Simulation summary

[r2SCAN meta-GGA] CaPdAl2 (Pnma): states at the Fermi level = 0.33 per eV per atom
[HSE06 hybrid DFT] C16H20O3S (Cc): calculated least direct gap = 3.72 eV, calculated band gap with spin-orbit coupling = 3.72 eV